First-principles data

Within LAK on r2SCAN geometries, a Zn atom (bonded to 4 O; 2.97 Å from the defect) at an O vacancy holding two H (charge +2; as one H on metal and a hydroxyl; the missing O was bonded to 2 In and 1 Ga; nearest metals Ga at 1.8 Å, In at 2.3 Å, In at 2.4 Å, Ga at 3.2 Å and In at 3.4 Å) in InGaZnO4 in a low-density amorphous state at 5.24 g/cm³ (remark: such values missed their lab check; a learned potential made the glass) is found to have a ⁶⁷Zn NMR quadrupolar coupling parameter C_Q of 20.0 MHz.